First-principles data

La2PdPt3P4 [P-4m2]
functional: r2SCAN
electron occupation of the 5d subshell per platinum atom: 8.8
barycentre of the filled part of the Pt 5d band referenced to the Fermi energy: -4.40 eV
electron occupation of the 3p subshell per phosphorus atom: 3.5
barycentre of the filled part of the P 3p band referenced to the Fermi energy: -4.58 eV

CmFePO [P4/nmm]
functional: r2SCAN
electron occupation of the 3p subshell per phosphorus atom: 3.9
barycentre of the filled part of the P 3p band referenced to the Fermi energy: -3.99 eV
electron occupation of the 2p subshell per oxygen atom: 4.7
barycentre of the filled part of the O 2p band referenced to the Fermi energy: -4.64 eV